{"compound": "WOF4* + SiI3* -> WOF3* + SiFI3* on Si-terminated tetragonal WSi2 (112)", "method": "rev-vdW-DF2", "remark": "further bonds break past the saddle", "length of the breaking W-F bond in the transition state [Å]": 2.01, "transition-state F–Si distance for the bond being formed [Å]": 2.19, "modulus of the imaginary harmonic frequency of the transition structure on a rigid slab [cm^-1]": 186, "net Bader charge of the adsorbate at the transition state [e]": -0.48, "change in forward activation energy on including zero-point energy [eV]": -0.03}